Simulation summary

r2SCAN shifted to the HSE06 gap predicts that Na3TmSi2O7 [P63] (remark: 4f levels left out) has a photon energy hν at the 1 per micron onset of direct absorption of 6.49 eV, a computed blueshift of the absorption onset from the bandgap of 0.75 eV, a photon energy hν at the 10 per micron onset of direct absorption of 7.07 eV, a direct optical absorption coefficient α at λ = 589 nm of 0.00 per μm and an ideal PCE at 0.5 μm absorber thickness (direct transitions only) of 0.0 %. r2SCAN+rVV10 shifted to the HSE06 gap predicts that C10H12N2O7 [P1] has a photon energy hν at the 1 per micron onset of direct absorption of 4.50 eV, a computed blueshift of the absorption onset from the bandgap of 0.16 eV, a photon energy hν at the 10 per micron onset of direct absorption of 5.08 eV, a direct optical absorption coefficient α at λ = 589 nm of 0.00 per μm and an ideal PCE at 0.5 μm absorber thickness (direct transitions only) of 0.0 %. r2SCAN+rVV10 shifted to the HSE06 gap gives Cs2Na2P2S6 [C2/m] a photon energy hν at the 1 per micron onset of direct absorption of 4.09 eV, a computed blueshift of the absorption onset from the bandgap of 0.65 eV, a photon energy hν at the 10 per micron onset of direct absorption of 4.51 eV, a direct optical absorption coefficient α at λ = 589 nm of 0.00 per μm and an ideal PCE at 0.5 μm absorber thickness (direct transitions only) of 0.1 %. r2SCAN+rVV10 shifted to the HSE06 gap predicts that BiHg4S2Cl5 [P21] has a photon energy hν at the 1 per micron onset of direct absorption of 3.36 eV, a computed blueshift of the absorption onset from the bandgap of 0.10 eV, a photon energy hν at the 10 per micron onset of direct absorption of 3.64 eV, a direct optical absorption coefficient α at λ = 589 nm of 0.00 per μm and an ideal PCE at 0.5 μm absorber thickness (direct transitions only) of 2.0 %. r2SCAN shifted to the HSE06 gap predicts that strontium lead fluoride (Sr3PbF8) [I4/mmm] has a photon energy hν at the 1 per micron onset of direct absorption of 7.11 eV, a computed blueshift of the absorption onset from the bandgap of 0.33 eV, a photon energy hν at the 10 per micron onset of direct absorption of 7.12 eV, a direct optical absorption coefficient α at λ = 589 nm of 0.00 per μm and an ideal PCE at 0.5 μm absorber thickness (direct transitions only) of 0.0 %. r2SCAN shifted to the HSE06 gap predicts that YGe2TaO8 [I-4m2] has a photon energy hν at the 1 per micron onset of direct absorption of 5.65 eV, a computed blueshift of the absorption onset from the bandgap of 0.29 eV, a photon energy hν at the 10 per micron onset of direct absorption of 5.78 eV, a direct optical absorption coefficient α at λ = 589 nm of 0.00 per μm and an ideal PCE at 0.5 μm absorber thickness (direct transitions only) of 0.0 %. r2SCAN shifted to the HSE06 gap gives Na3SnSiO4(BO3) [P21/m] a photon energy hν at the 1 per micron onset of direct absorption of 5.51 eV, a computed blueshift of the absorption onset from the bandgap of 0.61 eV, a photon energy hν at the 10 per micron onset of direct absorption of 6.79 eV, a direct optical absorption coefficient α at λ = 589 nm of 0.00 per μm and an ideal PCE at 0.5 μm absorber thickness (direct transitions only) of 0.0 %. r2SCAN+rVV10 shifted to the HSE06 gap predicts that RbCu2Br2Cl [Cmcm] has a photon energy hν at the 1 per micron onset of direct absorption of 3.77 eV, a computed blueshift of the absorption onset from the bandgap of 0.29 eV, a photon energy hν at the 10 per micron onset of direct absorption of 5.12 eV, a direct optical absorption coefficient α at λ = 589 nm of 0.00 per μm and an ideal PCE at 0.5 μm absorber thickness (direct transitions only) of 0.7 %. r2SCAN+rVV10 shifted to the HSE06 gap predicts that C12H20 [P-1] has a photon energy hν at the 1 per micron onset of direct absorption of 5.04 eV, a computed blueshift of the absorption onset from the bandgap of 0.01 eV, a photon energy hν at the 10 per micron onset of direct absorption of 5.46 eV, a direct optical absorption coefficient α at λ = 589 nm of 0.00 per μm and an ideal PCE at 0.5 μm absorber thickness (direct transitions only) of 0.0 %. r2SCAN+U shifted to the HSE06 gap gives Li3CrF6 [Pna21] a photon energy hν at the 1 per micron onset of direct absorption of 6.27 eV, a computed blueshift of the absorption onset from the bandgap of 0.22 eV, a photon energy hν at the 10 per micron onset of direct absorption of 8.48 eV, a direct optical absorption coefficient α at λ = 589 nm of 0.00 per μm and an ideal PCE at 0.5 μm absorber thickness (direct transitions only) of 0.0 %. r2SCAN+rVV10 shifted to the HSE06 gap gives C14H26Cl8Cu2N4O2 [P-1] a photon energy hν at the 1 per micron onset of direct absorption of 3.31 eV, a computed blueshift of the absorption onset from the bandgap of 0.00 eV, a photon energy hν at the 10 per micron onset of direct absorption of 3.35 eV, a direct optical absorption coefficient α at λ = 589 nm of 0.00 per μm and an ideal PCE at 0.5 μm absorber thickness (direct transitions only) of 1.3 %. r2SCAN shifted to the HSE06 gap predicts that zinc zirconium fluoride (Zn2ZrF8) [C2/m] has a photon energy hν at the 1 per micron onset of direct absorption of 7.74 eV, a computed blueshift of the absorption onset from the bandgap of 0.67 eV, a photon energy hν at the 10 per micron onset of direct absorption of 8.27 eV, a direct optical absorption coefficient α at λ = 589 nm of 0.00 per μm and an ideal PCE at 0.5 μm absorber thickness (direct transitions only) of 0.0 %. r2SCAN shifted to the HSE06 gap predicts that RbNa2SnF8 [P2/m] has a photon energy hν at the 1 per micron onset of direct absorption of 4.56 eV, a computed blueshift of the absorption onset from the bandgap of 0.02 eV, a photon energy hν at the 10 per micron onset of direct absorption of 4.86 eV, a direct optical absorption coefficient α at λ = 589 nm of 0.00 per μm and an ideal PCE at 0.5 μm absorber thickness (direct transitions only) of 0.0 %. r2SCAN+rVV10 shifted to the HSE06 gap gives C9H12BrNO3S [P-1] a photon energy hν at the 1 per micron onset of direct absorption of 5.97 eV, a computed blueshift of the absorption onset from the bandgap of 0.09 eV, a photon energy hν at the 10 per micron onset of direct absorption of 6.10 eV, a direct optical absorption coefficient α at λ = 589 nm of 0.00 per μm and an ideal PCE at 0.5 μm absorber thickness (direct transitions only) of 0.0 %. r2SCAN shifted to the HSE06 gap gives scheelite-type LiYMo2O8 [I-4] a photon energy hν at the 1 per micron onset of direct absorption of 4.73 eV, a computed blueshift of the absorption onset from the bandgap of 0.11 eV, a photon energy hν at the 10 per micron onset of direct absorption of 5.10 eV, a direct optical absorption coefficient α at λ = 589 nm of 0.00 per μm and an ideal PCE at 0.5 μm absorber thickness (direct transitions only) of 0.0 %. r2SCAN+U shifted to the HSE06 gap predicts that Sr2Y4Cu2Fe2O13 [C2/c] has a photon energy hν at the 1 per micron onset of direct absorption of 3.01 eV, a computed blueshift of the absorption onset from the bandgap of 0.08 eV, a photon energy hν at the 10 per micron onset of direct absorption of 3.28 eV, a direct optical absorption coefficient α at λ = 589 nm of 0.00 per μm and an ideal PCE at 0.5 μm absorber thickness (direct transitions only) of 4.3 %. r2SCAN shifted to the HSE06 gap gives rubidium sodium titanium fluoride (RbNaTiF6) [P312] a photon energy hν at the 1 per micron onset of direct absorption of 7.35 eV, a computed blueshift of the absorption onset from the bandgap of 0.02 eV, a photon energy hν at the 10 per micron onset of direct absorption of 7.68 eV, a direct optical absorption coefficient α at λ = 589 nm of 0.00 per μm and an ideal PCE at 0.5 μm absorber thickness (direct transitions only) of 0.0 %. r2SCAN shifted to the HSE06 gap gives NaAg2HCl4 [Fmm2] a photon energy hν at the 1 per micron onset of direct absorption of 4.99 eV, a computed blueshift of the absorption onset from the bandgap of 2.32 eV, a photon energy hν at the 10 per micron onset of direct absorption of 5.19 eV, a direct optical absorption coefficient α at λ = 589 nm of 0.00 per μm and an ideal PCE at 0.5 μm absorber thickness (direct transitions only) of 0.0 %. r2SCAN+rVV10 shifted to the HSE06 gap predicts that cesium rubidium sodium chloride (Cs2Rb3NaCl6) [C2/m] has a photon energy hν at the 1 per micron onset of direct absorption of 6.19 eV, a computed blueshift of the absorption onset from the bandgap of 0.05 eV, a photon energy hν at the 10 per micron onset of direct absorption of 6.98 eV, a direct optical absorption coefficient α at λ = 589 nm of 0.00 per μm and an ideal PCE at 0.5 μm absorber thickness (direct transitions only) of 0.0 %. r2SCAN+rVV10 shifted to the HSE06 gap gives LiClO4·3H2O [P63mc] a photon energy hν at the 1 per micron onset of direct absorption of 8.07 eV, a computed blueshift of the absorption onset from the bandgap of 0.32 eV, a photon energy hν at the 10 per micron onset of direct absorption of 9.33 eV, a direct optical absorption coefficient α at λ = 589 nm of 0.00 per μm and an ideal PCE at 0.5 μm absorber thickness (direct transitions only) of 0.0 %. r2SCAN+rVV10 shifted to the HSE06 gap gives DyBr3 [C2/m] (remark: 4f levels left out) a photon energy hν at the 1 per micron onset of direct absorption of 5.23 eV, a computed blueshift of the absorption onset from the bandgap of 0.40 eV, a photon energy hν at the 10 per micron onset of direct absorption of 5.44 eV, a direct optical absorption coefficient α at λ = 589 nm of 0.00 per μm and an ideal PCE at 0.5 μm absorber thickness (direct transitions only) of 0.0 %. r2SCAN shifted to the HSE06 gap gives lithium magnesium chloride (Li2Mg3Cl8) [C2/m] a photon energy hν at the 1 per micron onset of direct absorption of 6.95 eV, a computed blueshift of the absorption onset from the bandgap of 0.09 eV, a photon energy hν at the 10 per micron onset of direct absorption of 7.73 eV, a direct optical absorption coefficient α at λ = 589 nm of 0.00 per μm and an ideal PCE at 0.5 μm absorber thickness (direct transitions only) of 0.0 %. r2SCAN+U shifted to the HSE06 gap gives BaMn(PO4)2 [P-3] a photon energy hν at the 1 per micron onset of direct absorption of 3.72 eV, a computed blueshift of the absorption onset from the bandgap of 0.12 eV, a photon energy hν at the 10 per micron onset of direct absorption of 3.73 eV, a direct optical absorption coefficient α at λ = 589 nm of 0.00 per μm and an ideal PCE at 0.5 μm absorber thickness (direct transitions only) of 0.5 %. r2SCAN+rVV10 shifted to the HSE06 gap gives potassium bismuth magnesium sulfide (KBiMgS3) [P21/m] a photon energy hν at the 1 per micron onset of direct absorption of 2.99 eV, a computed blueshift of the absorption onset from the bandgap of 0.22 eV, a photon energy hν at the 10 per micron onset of direct absorption of 3.45 eV, a direct optical absorption coefficient α at λ = 589 nm of 0.00 per μm and an ideal PCE at 0.5 μm absorber thickness (direct transitions only) of 4.2 %.